Computed values

We ran GGA-PBE on the (100) surface of BaSn [Cmcm] (10.7 Å film) and found that its average nearest-neighbor distance ⟨dNN⟩ is 3.273 Å, its slab thickness d between the centres of the outermost atoms is 8.167 Å and its min. internuclear distance is 2.923 Å. We ran DFT-LDA on the (100) surface of Ga2AlAs2Sb [Pmn21] (8.2 Å film) and found that its ionization potential (IP) is 5.02 eV. We ran PBE+D3(BJ) on an oxygen dopant on a nitrogen site (O_N) in Al2NP [R3m] (12.5% O) (remark: doubtful: the k-mesh, or the interpolation on it, may be too coarse) and found that its average bond length at the dopant site (4 nearest neighbors) is 2.092 Å. When SnReS4 [P-6m2] is calculated with DFT-LDA, the near-Fermi-level density of states (DOS, window half-width ≈ 0.4 eV) is 0.351 states/eV per atom. When hexagonal Pd2Ge is calculated with DFT-LDA, the volume is 14.4 Å3/atom. We ran GGA-PBEsol on the (10-10) facet of ordered Sn0.5Ge0.5 [P-3m1] (7.4 Å film, hydrogen-capped) and found that its slab thickness between the outermost non-H nuclei is 5.198 Å and its shortest distance between non-H atoms is 2.446 Å. We ran r²SCAN on a neutral vacant lead site (Vac_Pb) in laurionite-type HPbOBr (32-atom cell) and found that its mean outward relaxation of the nearest neighbours around the defect is 0.247 Å and its maximum atomic displacement in the host lattice is 0.981 Å. When a neutral lithium interstitial (Li_i) in willemite-II silicon nitride [I-43d] (28-atom cell, from the pure elements) is calculated with GGA-PBE (remark: doubtful: it includes the strain energy of another functional's geometry), the defect formation enthalpy ΔHf is 4.63 eV. We ran GGA-PBE on a neutral vacant scandium site (Vac_Sc) in rock-salt scandium antimonide [Fm-3m] (32-atom cell, Sb-rich) and found that its defect formation enthalpy ΔHf is 1.56 eV. When the (11-20) facet of Pb3C2Ge [P3m1] (8.0 Å film) is calculated with GGA-PBEsol (remark: doubtful: it includes the strain energy of another functional's geometry), the surface energy γ is 0.60 J/m2. When ordered Ba0.75Ca0.25ZrO3 [P-42m] is calculated with DFT-LDA, the volume is 13.9 Å3/atom. We ran r²SCAN on TaNbO5 [Pmc21] and found that its enthalpy of formation is -2.93 eV atom⁻¹. We ran DFT-LDA on a neutral tin-on-sulfur antisite defect (Sn_S) (site 3 of 3) in Hf2SnS6 [P-3m1] (36-atom cell, from the pure elements) (remark: doubtful: it includes the strain energy of another functional's geometry) and found that its defect formation enthalpy ΔHf is 3.81 eV. We ran rev-vdW-DF2 on a two-dimensional (2D) nanosheet of iron phosphorus trisulfide [C2/m] (1 layer) and found that its average nearest-neighbor distance ⟨dNN⟩ is 2.134 Å, its thickness t measured between outermost atomic centres is 3.134 Å and its lattice parameter a is 5.863 Å. We ran GGA-PBEsol on the (110) surface of Si2SnGe [P4/mmm] (5.4 Å film) (remark: doubtful) and found that its near-Fermi-level density of states (DOS, window half-width ≈ 0.2 eV) is 0.377 states/eV per atom. When a neutral copper interstitial (Cu_i) in ordered Ga0.75Al0.25P0.5Sb0.5 [Cm] (32-atom cell) is calculated with r²SCAN, the maximum atomic displacement in the host lattice is 0.206 Å.